First-principles data

Within r²SCAN, an O atom (bonded to 2 In and 2 Zn; 3.42 Å from the defect) at an O vacancy (charge 0; the missing O was bonded to 1 In, 1 Ga and 1 Zn; nearest metals Ga at 1.4 Å, Zn at 1.6 Å, In at 2.1 Å, Zn at 3.3 Å and Zn at 3.4 Å) in a-InGaZnO (In:Ga:Zn = 5:1:3) (remark: not checked against measurements; a learned potential made the glass; with the core hole its sign may differ) is found to have an initial-state O 1s binding-energy shift (relative to its element's mean in the defect-free film) of -0.36 eV and an initial-state O 1s binding-energy shift (relative to the same atom without the defect) of -0.05 eV.
Within r²SCAN+rVV10//rev-vdW-DF2, the reaction Ir(CH₂CHCH₂)₃(g) + 3 HCHO(g) → Ir(s) + 3 CH₂CCH₂(g) + 3 CO(g) + 9/2 H₂(g) (remark: this method missed its lab check, putting depositions too far uphill) is found to have an electronic reaction energy of 5.16 eV, a reaction free energy with each gas at 1 bar (200 °C) of -0.35 eV, a reaction free energy with each gas at 1 bar (300 °C) of -1.28 eV and a reaction free energy with each gas at 1 bar (400 °C) of -2.22 eV.
the reaction of HfI₄ with CH₃SH to form Hf(CH₃S)I₃ and HI in the gas phase was studied in ωB97M-V//ωB97X-D3(BJ), where its Eckart tunneling factor at the highest transition state (100 °C) equals 1.1, its Eckart tunneling factor at the highest transition state (200 °C) equals 1.1, its Eckart tunneling factor at the highest transition state (300 °C) equals 1.1 and its Eckart tunneling factor at the highest transition state (400 °C) equals 1.
An ordered alloy with C on 1 of 8 N sites in AlN (P63mc) (wurtzite structure, neutral Al8N7C cell of symmetry Cm, in tension along [0001], other stresses relaxed) was studied in HSE06 on r²SCAN geometries (remark: not checked against measurements; the structure may change to another form before the highest stress; the cell distorts with no load, and only one orientation of that was followed; earlier instabilities weren't tested), where its ideal tensile strength (estimated at r2SCAN's peak strain) equals 40.2 GPa.
Within PBEsol, silver as a solute on the (111) face of cubic Co (#225) (silver coverage of one atom per 7.3 Å of step, on unreconstructed vicinal (332) with terraces of width 11.3 Å and close-packed B steps exposing triangular microfacets) (remark: the same calculation in r2SCAN+rVV10 missed its lab check) is found to have a binding energy to the step (from its best terrace site to its best step site, positive if it gathers at steps) of 0.50 eV, a change in the step energy per length (on moving the Ag from the terrace to the step) of -68 meV/Å, a log10 of the ratio of its best step site's occupancy to its best terrace site's (dilute Boltzmann estimate at 25 °C) of 8.4, a log10 of the ratio of its best step site's occupancy to its best terrace site's (dilute Boltzmann estimate at 200 °C) of 5.3 and a log10 of the ratio of its best step site's occupancy to its best terrace site's (dilute Boltzmann estimate at 400 °C) of 3.7.
The removal of one surface atom as NiO(g) on otherwise bare NiSi(010) slab (Pnma, with b the smallest lattice parameter) carrying 3.5 O adatoms per nm² (A = 1.13 nm² per surface cell) was studied in RPBE//r²SCAN+rVV10 (remark: not checked against measurements; a rebuilt layer, which a real surface needn't reach; an upper bound; the starting surface has a lower form), where its removal energy (at the easiest site found, with any ligands taken from the surface) equals 6.96 eV.
A Be substitutional on C (Be_{C}) in 4H-SiC (4H polytype, charge +3, spin 1/2, on the quasi-cubic site of C, about C1 symmetry, nucleus: Si with 3 C at 1.84 to 1.93 Å and 1 Be at 2.37 Å, 3.15 Å from the atom with the most spin) was studied in DD-PBE0 on HSE06 geometries, where its net spin on the atom (in its Voronoi cell) equals 0.090 electrons.
a t-ZrO₂ (101) slab in vacuum (P42/nmc, 6 cation layers) (indexed on a 3.6 × 3.6 × 5.2 Å cell, with 2 H2O taken up on each face, doped with 1 Al for Zr and 1 interstitial H per 45 Å² cell, dopants in the second cation layer) was studied in one-shot HSE06 on r²SCAN+rVV10 orbitals and geometries (remark: not checked against measurements), where its solution energy (taking up corundum and H2O and giving off monoclinic ZrO2) equals 0.613 eV per Al.